Calculations on a (001) slab of beryllium arsenide (BeAs2) (P2_1/c) (11.0 Å film) with optB86b-vdW (remark: doubtful: it includes the strain energy of another functional's geometry) yield a surface energy σ of 1.05 J/m2.